Calculations on Zr4Ir4FeCoNi2Al4 in I-42m, tetragonal with PBEsol yield a net magnetic moment of 0.10 μB/atom.

Calculations on Mn6Te5S in R3, rhombohedral (+1.6% uniaxial strain along [11-20]) with r2SCAN yield a net magnetic moment of 0.00 μB/atom.

With optB86b-vdW+SOC, we obtain for Co3Ni in P-6m2, hexagonal (at 8 GPa) a net magnetic moment of 1.33 μB/atom.

Calculations on MnCoNi2 in Pmmm, orthorhombic (-0.75% biaxial strain in the (001) plane) with r²SCAN+rVV10 yield a net magnetic moment of 0.00 μB/atom.

Calculations on InCrO2 in C2/m, monoclinic (+1.5% biaxial strain in the (010) plane) with MS-B86bl yield a net magnetic moment of 0.00 μB/atom.

Calculations on Mn3Pt5 in P2/m, monoclinic (+0.5% biaxial strain in the (001) plane) with r2SCAN yield a net magnetic moment of 0.00 μB/atom.

With LDA, we obtain for CrAu4 in I4/m, tetragonal (spins parallel) a net magnetic moment of 0.69 μB/atom.

Calculations on SbCr2AlO6 in R3, rhombohedral with r²SCAN+rVV10 yield a net magnetic moment of 0.60 μB/atom.

With PBEsol, we obtain for NiTa2Br12 in P-1, triclinic a net magnetic moment of 0.13 μB/atom.

Calculations on Ca2VO4 in I4/mmm with PBEsol yield a net magnetic moment of 0.12 μB/atom.

With r²SCAN+D3(BJ), we obtain for PtNO2F6 in Cmmm (-1.6% uniaxial strain along [010]) a net magnetic moment of 0.10 μB/atom.

Calculations on Eu2BiSb2 in Immm, orthorhombic (-1% uniaxial strain along [010]) with BEEF-vdW yield a net magnetic moment of 2.75 μB/atom.

With PBEsol, we obtain for Co7Al in Fm-3m, cubic (+2.25% biaxial strain in the (001) plane) a net magnetic moment of 1.22 μB/atom.

With vdW-DF-C09, we obtain for BaRhSbO6 in P-31c, trigonal (on the lattice of BaRhBiO6) a net magnetic moment of 0.22 μB/atom.

With AM05, we obtain for MnPt7 in I4/mmm, tetragonal (+1.5% uniaxial strain along [110]) a net magnetic moment of 0.54 μB/atom.

With HISS, we obtain for Mn4Ni5 in I4/mmm, tetragonal (remark: not the ground state) a net magnetic moment of 2.09 μB/atom.

Calculations on LiY2RuO6 in C2/m, monoclinic with WC yield a net magnetic moment of 0.30 μB/atom.

With HSE06, we obtain for HfZrTi2V2Ru2 in P-4m2 a net magnetic moment of 0.00 μB/atom.

Calculations on YFe2Ge2 in I4/mmm, tetragonal (+2.25% biaxial strain in the (001) plane) with PBEsol (remark: doubtful) yield a net magnetic moment of 0.00 μB/atom.

With N12-SX, we obtain for V2ZrS4Te2 in P-3m1, trigonal (on the lattice of Hf2ZrS4Te2) a net magnetic moment of 0.26 μB/atom.

Calculations on LuCr4Cu3O12 in Im-3 with HSE06 (remark: doubtful) yield a net magnetic moment of 0.30 μB/atom.

Calculations on AgCu4CoSn2 in Pmm2, orthorhombic (+1% biaxial strain in the (010) plane) with r2SCAN yield a net magnetic moment of 0.20 μB/atom.

With HSE06, we obtain for TlUF6 in R-3, rhombohedral a net magnetic moment of 0.12 μB/atom.

Calculations on CrMnSe4 in C2/m with r2SCAN yield a net magnetic moment of 0.88 μB/atom.